Simulation summary

Task: estimate the r2SCAN with the gap of HSE06, with independent particles result for La2MgO4 (Cmce).
Answer: Im(ñ) of the film at 193 nm 0.39 and refractive index n of the film at 193 nm 2.91

Q: What does r2SCAN+rVV10, with independent particles give for CuPt-ordered InSb0.5As0.5?
A: The Im(ñ) of the film at 193 nm is 2.23 and the refractive index n of the film at 193 nm is 0.93.

Q: What does r2SCAN, with independent particles give for BaPb4Tl2 (C2/m)?
A: The Im(ñ) of the film at 193 nm is 1.68 and the refractive index n of the film at 193 nm is 0.56.

Q: What does r2SCAN, with independent particles give for PdCu4 (Cmmm)?
A: The Im(ñ) of the film at 193 nm is 1.61 and the refractive index n of the film at 193 nm is 1.12.

Q: What does r2SCAN+rVV10, with independent particles give for In2LiTl (Fm-3m)?
A: The Im(ñ) of the film at 193 nm is 1.63, the refractive index n of the film at 193 nm is 0.20 and the thickness for OD 3 at 193 nm is 76 nm.

Q: What does r2SCAN with the gap of HSE06, with independent particles give for Sc3MoN4 (P2/c)?
A: The Im(ñ) of the film at 193 nm is 1.71 and the refractive index n of the film at 193 nm is 2.62.

Q: What does r2SCAN+rVV10, with independent particles give for AsInRh2 (P21/c)?
A: The Im(ñ) of the film at 193 nm is 2.20 and the refractive index n of the film at 193 nm is 1.69.

Q: What does r2SCAN+rVV10, with independent particles give for BaBiIn2 (Cmcm)?
A: The Im(ñ) of the film at 193 nm is 1.84 and the refractive index n of the film at 193 nm is 0.62.

Q: What does r2SCAN, with independent particles give for Ag6Ga2La (P4/mmm)?
A: The Im(ñ) of the film at 193 nm is 1.65 and the refractive index n of the film at 193 nm is 0.95.

Task: estimate the r2SCAN+rVV10, with independent particles result for BiPd2Sn (Pmmn).
Answer: Im(ñ) of the film at 193 nm 1.82 and refractive index n of the film at 193 nm 1.23

Task: estimate the r2SCAN, with independent particles result for CuHg3Se4 (I-42m).
Answer: Im(ñ) of the film at 193 nm 1.33 and refractive index n of the film at 193 nm 1.95

Task: estimate the r2SCAN with the gap of HSE06, with independent particles result for Li2O7Si3 (Pbcm).
Answer: Im(ñ) of the film at 193 nm 0.00 and refractive index n of the film at 193 nm 1.63